First-principles data

| Compound | Space group | System | Functional | Result |
|---|---|---|---|---|
| LaRh3Ga2 | P6/mmm | (0001)-plane biaxial strain: +2%, cell clamped out of plane | GGA-PBEsol | direction-averaged in-plane stress σ_ip (positive for tension) 5.853 GPa |
| PbSi4Ge5 | I-4m2 | (001) biaxial strain, ε = +1% | r²SCAN | unit-cell edge length a 4.051 Å; c 28.48 Å; theoretical density 4.852 g/cm^3; average nearest-neighbor distance 2.453 Å; min. Si–1NN distance 2.422 Å; longest Si–X distance (X = first-shell neighbor) 2.440 Å |
| AuCu3Ge4 | P2/m | -3% strain applied along the [100] axis | PET-OMat-S (machine-learned potential) | elastic strain energy 6.377 meV per atom; uniaxial normal stress (compression negative) -4.189 GPa |
| MoZrN2 | P4/mmm | - | PET-OMat-S (machine-learned potential) | elastic stiffness c44 45.83 GPa; ν_VRH 0.350; polycrystalline longitudinal elastic wave velocity v_l 6.992 km/s; polycrystalline transverse sound velocity 3.358 km/s; elastic Debye temperature θ_D 503.7 K |